Simulation summary

Within PBEsol, Ir_Al at the Σ3 (112)[1$\bar{1}$0] STGB in CsCl-type IrAl (one antisite atom per 0.88 nm²) (remark: not checked against measurements) is found to have a segregation energy from a substitutional site in bulk IrAl (negative if bound) (most stable site) of -1.49 eV.